{"compound": "a-InGaO (In:Ga = 2:1)", "system": "In atom (bonded to 6 O; 3.52 Å from the defect) at interstitial H (charge +1; as a hydroxyl; nearest metals In at 2.6 Å, Ga at 2.6 Å, In at 2.7 Å, In at 2.8 Å and In at 3.5 Å)", "method": "r2SCAN meta-GGA", "remark": "not checked against measurements; a learned potential made the glass; without the cell's charged background, about 0.2 eV higher per unit of positive charge; with the core hole its sign may differ", "initial-state In 1s binding energy relative to the average for indium in the defect-free film [eV]": -0.22, "In 1s BE shift (initial state only, same atom, defective minus pristine) [eV]": -0.02}